## monoclinic potassium lanthanum samarium sulfide (K2LaSmS4) (P2/m)
r2SCAN+rVV10 results
hole effective mass m_h* at 2° from [100]: 0.85 mₑ
hole effective mass along [010]: 0.90 mₑ
hole effective mass at 2° from the normal to the ab plane: 3.5 mₑ

## MgPt5Te (P4/mmm)
DFT-r2SCAN results
absorption cross section per unit volume of a small sphere in water from 400 to 700 nm: 13 μm²/μm³
absorption cross section per unit volume of a small sphere in water from 700 to 1350 nm: 2.1 μm²/μm³

## tetragonal magnesium hafnium ruthenium boride (MgHf2Ru5B2) (P4/mbm)
DFT-r2SCAN results
ε_2 at 0.5 eV excluding the intraband (Drude) term: 77
ε_2 at 0.75 eV excluding the intraband (Drude) term: 55
ε_2 at 1 eV excluding the intraband (Drude) term: 34
ε_2 at 1.25 eV excluding the intraband (Drude) term: 24
ε_2 at 1.5 eV excluding the intraband (Drude) term: 17
ε_2 at 2 eV excluding the intraband (Drude) term: 15

## monoclinic rubidium thallium cobalt bromide (RbTlCo2Br6) (C2/c)
r2SCAN+U+rVV10 results
occupied Co 3d band center relative to the valence band maximum: -3.97 eV
electron occupation of the 4p subshell per bromine atom: 5.5
occupied Br 4p band center relative to the valence band maximum: -2.26 eV

## tetragonal Cs2BrF (P4/nmm)
r2SCAN+rVV10 results
mean atomic volume: 37.3 Å³ per atom

## orthorhombic lithium thallium niobium sulfide (LiTl2NbS4) (Fddd)
r2SCAN+rVV10 results
conduction-band density-of-states effective mass: 3.5 mₑ
effective DOS N_c (T = 300 K): 1.7e+20 cm⁻³
energy offset of the second conduction band from the first: 0.00 eV
effective mass of holes: 0.83 mₑ
hole DOS effective mass: 1.3 mₑ
N_v at 300 K: 3.8e+19 cm⁻³

## monoclinic thallium holmium bismuth telluride (Tl3Ho2BiTe6) (C2/m)
r2SCAN+rVV10 results
mean atomic volume: 34.1 Å³ per atom

## rhombohedral LiLu(CO3)2 (R-3)
DFT-r2SCAN results
m_e* (∥ ab): 1.0 mₑ
m_e* along c: 1.4 mₑ

## triclinic cesium copper sulfide (CsCuS4) (P-1)
r2SCAN+rVV10 results
electron effective mass: 0.87 mₑ

## orthorhombic gadolinium nickel germanide (GdNiGe) (Pnma)
DFT-r2SCAN results
gadolinium electric field gradient (V_zz): 4.64 ×10²¹ V/m²
quadrupole asymmetry parameter for gadolinium: 0.32
Gd NQCC (absolute value): 143 MHz
highest-frequency Gd NQR line: 72.5 MHz
nickel electric field gradient (V_zz): 3.07 ×10²¹ V/m²
quadrupole asymmetry parameter for nickel: 0.83

## rhombohedral barium magnesium iridium oxide (Ba3MgIrO6) (R-3c)
DFT-r2SCAN results
Ir magnetic moment: 0.47 μ_B

## tetragonal calcium nickel zinc phosphide (Ca2Ni4ZnP3) (P-4m2)
DFT-r2SCAN results
ε_2 at 0.5 eV excluding the intraband (Drude) term: 59
ε_2 at 0.75 eV excluding the intraband (Drude) term: 31
ε_2 at 1 eV excluding the intraband (Drude) term: 22
ε_2 at 1.25 eV excluding the intraband (Drude) term: 18
ε_2 at 1.5 eV excluding the intraband (Drude) term: 16
ε_2 at 2 eV excluding the intraband (Drude) term: 14